DFT results

HfO2 (Pca21), Ti on Hf's site next to interstitial H, charge -2, spin 1/2, about C1 symmetry, nucleus: Ti with 7 O at 2.08 to 2.47 Å, part of the defect and with the most spin / HSE06 (remark: not checked against measurements; the electron may be partly the host's own) / ⁴⁷Ti QCC 49.3 MHz / ηQ 0.77